Calculated properties

compound, space group, method, result
Y2Ir2Al, Immm, r2SCAN meta-GGA, volume 20.2 Å³/atom
Y₄CTe₂Se, "P2/m, no. 10", r2SCAN meta-GGA, elastic constant (C44) 61.4 GPa; elastic constant (C55) 49.6 GPa; elastic constant (C66) 54.6 GPa; elastic constant (C15) -8.7 GPa; elastic constant (C25) 16.7 GPa; elastic constant (C35) -1.8 GPa
MoZnBa₂O₆, "Fm3̄m, no. 225", r2SCAN meta-GGA, shear modulus 62.9 GPa; Young's modulus 164 GPa; Poisson ratio 0.31; density 6.62 g/cm³; hydrostatic bulk modulus 141 GPa; universal anisotropy index 0.94
Ce2HfSe5, Pnma, r2SCAN meta-GGA, other spins edge below the valence band top 0.37 eV; other spins edge above the conduction band bottom 0.27 eV
C14H19NO2, P21, r²SCAN+rVV10, energy above hull 138 meV/atom; cohesive energy 4.71 eV/atom; density 1.35 g/cm³
Sr2Mg4GaSn3, P-4m2, r2SCAN meta-GGA, absorption of a small sphere in water (400 to 700 nm) 11 μm²/μm³; absorption of a small sphere in water (700 to 1350 nm) 8.2 μm²/μm³
GaCo₄, "I4/m, no. 87", r2SCAN meta-GGA, elastic constant (C16) -59.4 GPa
Sc4As3P, Cmmm, r2SCAN meta-GGA, elastic constant (C11) 174 GPa; elastic constant (C12) 36.7 GPa; elastic constant (C13) 72.2 GPa; elastic constant (C22) 210 GPa; elastic constant (C23) 36.9 GPa; elastic constant (C33) 174 GPa